Calculated properties

compound	space group	system	theory	remark	result
vanadium niobium oxide (VNbO4)	Imm2	(100) facet, film thickness 7.9 Å	RPBE	-	density of states within about 0.2 eV of the Fermi level 0.212 states/eV per atom; spin polarisation near the Fermi level 99.52 %; largest spin moment on one atom 1.707 μB
Ag	Fm-3m	Pd substituting for Ag, 1 in 27	r2SCAN	doubtful	density of states within about 0.4 eV of the Fermi level 0.242 states/eV per atom
niobium carbide (Nb4C3)	R3m	(11-20) facet, film thickness 4.7 Å	PBEsol	-	computed band gap 0.00 eV
ZnCl2	P42/nmc	Ga substituting for Zn, 1 in 8	SevenNet-l3i5+D3(BJ) (machine-learned potential)	-	substitution energy 0.67 eV
Ba2PCl	R-3m	(11-20) surface, 9.2 Å film	SCAN	-	computed smallest direct gap 1.522 eV
Ga2BAs3(11-20)	P3m1	film thickness 5.8 Å	r2SCAN	-	computed smallest direct gap 0.453 eV
3R-CuInO2(11-20)	-	film thickness 10.1 Å	PBE	-	electron affinity 4.39 eV
barium carbide (Ba3C)	P63/mcm	-	rSCAN	-	density of states within about 0.4 eV of the Fermi level 0.887 states/eV per atom
hafnium titanium sulfide (HfTiS4)	Pc	-	PBE	-	transverse speed of sound in a polycrystal 2.783 km/s; elastic Debye temperature 344.0 K
cobalt copper silicide (CoCuSi2)	-	(010)-cut slab, thickness t ≈ 11 Å (ordered-cell indices), Ag substitution at the outermost Cu sites	r2SCAN	-	density of states within about 0.2 eV of the Fermi level 0.417 states/eV per atom
cobalt tungsten phosphide (CoWP)	Pnma	(010) facet, film thickness 5.6 Å	PBEsol	-	density of states within about 0.2 eV of the Fermi level 0.938 states/eV per atom
Hf3CN2	P-3m1	Zr substituting for Hf (next to 6 N), under +0.8% of biaxial strain in the (0001) plane ({111} on the underlying cubic axes), 8.33% Zr	PBEsol	-	density of states within about 0.4 eV of the Fermi level 0.275 states/eV per atom